First-principles data

Calculations on the reaction Ta(NMe2)5 → Ta(NMe2)4* + NMe2* (Ta(NMe2)5 = pentakis(dimethylamido)tantalum) at a full inhibitor layer of acetic acid (bound by AcOH → C2H3O2* + ½ H2; 7.6 per nm²), less one molecule per cell, on bare Ru(0001) (1.57 nm² cell) with rev-vdW-DF2//r²SCAN+rVV10 (remark: not checked against measurements; a surface atom is drawn up, over an unknown barrier; from a constrained structure, not a true saddle) yield an energy of the transition state with respect to the separated reactants of 6.59 eV, a ΔE‡ (from the adsorbed state) of 7.11 eV and a ΔE$_{TS}$ = E$_{TS}$(with inhibitor) − E$_{TS}$(without inhibitor), best site on each surface of 8.18 eV. Calculations on the reaction O-[C3H9Si]* + Ir(acac)3 → O-Ir(acac)2* + [C3H9Si]acac (Ir(acac)3 = tris(acetylacetonato)iridium) at a full inhibitor layer of (dimethylamino)trimethylsilane (bound by SiMe3(NMe2) + H* → SiC3H9* + C2H7N; 2.8 per nm²), less one molecule per cell, on amorphous SiO$_2$ surface with an OH density of 4.1 nm⁻² (1.45 nm² cell) with optB88-vdW//r²SCAN+rVV10 (remark: not checked against measurements; a higher saddle may lie on the way; one patch of a glass that a learned potential made; the slab has a lower form) yield an energy of the transition state with respect to the separated reactants of 1.97 eV and a ΔE‡ (from the adsorbed state) of 3.11 eV. Calculations on the reaction RuO4 → RuO4* (in which the surface's Si-N bond parts) at a full inhibitor layer of butanoic acid (bound by nPrCOOH + NH2* → C4H7O2* + NH3; 4.3 per nm²), less one molecule per cell, on NH$_2$/NH-terminated amorphous Si$_3$N$_4$ (4.3 NH$_2$/nm², 4.3 NH/nm²) (1.16 nm² cell) with HSE06-D3(BJ)//r²SCAN+rVV10 (remark: not checked against measurements; from a constrained structure, not a true saddle; its edge-sharing tetrahedra may be unusually reactive; one patch of a glass that a learned potential made; other bonds change too; the slab has a lower form) yield an energy of the transition state with respect to the separated reactants of 3.00 eV and a ΔE$_{TS}$ = E$_{TS}$(with inhibitor) − E$_{TS}$(without inhibitor), best site on each surface of 2.45 eV. Calculations on the reaction [C5H14NSi]* + Hf(NMe2)4 → NMe2* + [C5H14NSi]Hf(NMe2)3* (Hf(NMe2)4 = tetrakis(dimethylamido)hafnium) at a full inhibitor layer of (dimethylamino)trimethylsilane (bound by SiMe3(NMe2) → SiC5H14N* + ½ H2; 2.0 per nm²) on bare W(110) (1.48 nm² cell) with r²SCAN+rVV10 (remark: not checked against measurements) yield an energy of the transition state with respect to the separated reactants of 1.69 eV, a ΔE‡ (from the adsorbed state) of 2.38 eV and an energy change of reaction from isolated reactants to adsorbed products of 0.25 eV. With rev-vdW-DF2//r²SCAN+rVV10, we obtain for the reaction Ru(EtCp)(dmpd) → Ru(dmpd)* + EtCp* (Ru(EtCp)(dmpd) = (2,4-dimethylpentadienyl)(ethylcyclopentadienyl)ruthenium) at a full inhibitor layer of butanethiol (bound by BuSH → C4H9S* + ½ H2; 5.6 per nm²) on bare TiN(100) (1.78 nm² cell) (remark: not checked against measurements; a structure isn't fully relaxed; a surface atom is drawn up, over an unknown barrier; from a constrained structure, not a true saddle; its electronic state is in doubt; the inhibitors move aside, over an unknown barrier; the reference layer relaxed to a lower form) an energy of the transition state with respect to the separated reactants of 7.67 eV, a ΔE‡ (from the adsorbed state) of 8.07 eV and a ΔE$_{TS}$ = E$_{TS}$(with inhibitor) − E$_{TS}$(without inhibitor), best site on each surface of 7.05 eV. Calculations on the reaction Si-O + HBr → Si-Br + H-O of one molecule with one Si-O bond in amorphous carbon-doped silicon oxide (SiCOH) with a methyl/Si molar ratio of two thirds (represented by Si$_{27}$C$_{18}$O$_{45}$H$_{54}$) (at one 1.64 Å bond picked for a low product, with the attacked Si bonded to 3 O and 1 C, and the leaving O to 2 Si at an angle of 134° to the bond) with r²SCAN+rVV10 (remark: barely checked against measurements; the glass is a bond-switching model; probably about 0.2 eV too low, to judge by coupled cluster on molecules) yield an E(TS) − E(free molecule) − E(empty glass) of 1.16 eV and an E$_{TS}$ − E(lowest state of the molecule beside the bond) of 1.33 eV. With r²SCAN+rVV10, we obtain for the reaction Ru(tmm)(CO)3 → Ru(tmm)(CO)2* + CO (Ru(tmm)(CO)3 = tricarbonyl(trimethylenemethane)ruthenium) at a full inhibitor layer of trimethoxy(propyl)silane (bound by Si(nPr)(OMe)3 + H* → SiC5H13O2* + CH4O; 2.5 per nm²), less one molecule per cell, on amorphous HfO$_2$ surface with an OH density of 6.7 nm⁻² (1.19 nm² cell) (remark: not checked against measurements; one patch of a glass that a learned potential made) an energy of the transition state with respect to the separated reactants of 1.34 eV, a ΔE‡ (from the adsorbed state) of 2.04 eV, a ΔE$_{TS}$ = E$_{TS}$(with inhibitor) − E$_{TS}$(without inhibitor), best site on each surface of 0.63 eV, an energy change of reaction from isolated reactants to adsorbed products of 1.11 eV and a reaction energy from the separated reactants to the separated products of 1.24 eV. With optB88-vdW//r²SCAN+rVV10, we obtain for the reaction MoO2Cl2 → MoO2Cl* + Cl* at a full inhibitor layer of hexafluoroacetylacetone (enol) (bound by Hhfac → C5HO2F6* + ½ H2; 2.6 per nm²) on pristine Mo(110) (1.54 nm² cell) (remark: not checked against measurements; the top may be a constrained point on the way into the layer) an energy of the transition state with respect to the separated reactants of 1.75 eV.